DFT results

At the r²SCAN level, anti-bixbyite zinc nitride shows a κL along the highest-κ direction at 300 K (r2SCAN, BTE) of 2.93 W/m·K.
At the r²SCAN level, Cu2Al2Te3S [C2] shows a maximum thickness-mode coupling k_t² for longitudinal bulk acoustic waves of 0.1 %, a largest d33 over all crystal orientations of 1.3 pC/N, a maximum longitudinal piezoelectric constant e33 of 0.11 C m⁻², a maximum e31,f of 0.05 C m⁻², a maximum longitudinal piezoelectric voltage coefficient of 15.1 mV m/N and a max. harvester FoM e31,f²/ε of 0.0 GPa.
At the HSE06 with spin-orbit coupling level, Sc2In4O9 [P-3c1] shows a signed inversion gap at the HSE06 level (positive if normal, negative if inverted) of 4.18 eV, an energy gap Eg from HSE06 with spin-orbit interaction of 4.06 eV and a topological bandgap Eg,topo (HSE06) of 0.00 eV.
At the HSE06 level, AgPtO2 [P2/m] shows a theoretical band gap of 1.77 eV.
At the r²SCAN level, KTl3Se2 [C2/m] shows a theoretical EP at the smallest direct gap of 0.87 eV.
According to r²SCAN+U, Li2Mn3(BO3)3 [P1] has a maximum on-site magnetic moment of 4.05 Bohr magnetons, a saturation magnetisation μ_0M_s of 0.00 T and an energy gain of the FM state over the most stable alternative spin configuration of -16 meV per magnetic atom.
At the r²SCAN level, Ti5Nb3 [P4/mmm] shows a net magnetization of 0.00 μ_B/atom.
According to r²SCAN+rVV10, Be2SnSiP4 [I-4] has an E_f of -0.36 eV/atom.